Calculations on the reaction Sn-O + HF → Sn-F + H-O of one molecule with one Sn-O bond in amorphous SnO2 (at one 2.05 Å bond picked as typical, with the attacked Sn bonded to 6 O, and the leaving O to 3 Sn at angles of 102° and 130° to the bond, in the product) with r2SCAN+rVV10 (remark: a learned potential made the glass; other bonds change too; the molecule falls apart with no barrier; the attacked bond doesn't fully break) yield a Bader charge on the attacked Sn atom of 2.60 e, a Bader charge of the leaving oxygen of -1.31 e, a Bader charge on the F atom of the molecule of -0.79 e and a Bader charge of the transferred hydrogen of 0.66 e.